## MgZn2SSe2 in P3m1
PBEsol results
E_form: -0.74 eV atom⁻¹

## Hf2Sn in P63/mmc
r2SCAN results
E_form: -0.32 eV atom⁻¹

## tetragonal Fe2CoGe in #123, (100) biaxial strain, ε = +0.5%
PBEsol results
cell volume per atom: 11.3 Å^3/atom

## Lu2AsBi in R-3m
WC results
density of states within about 0.2 eV of the Fermi energy: 0.179 states/eV per atom
average vF: 6.935 10⁵ m/s